## tetragonal TiZrBa₂O₆ (space group P4/mmm, tetragonal), started as P4mm
RPBE results
remark: doubtful: it includes the strain energy of another functional's geometry
energy relative to the P4/mmm phase: 0.18 meV/atom